DFT results

PET-MAD-S 1.6 (machine-learned potential) run on ordered ScP0.2As0.8 (#71) finished: volume per atom = 20.3 Å³ per atom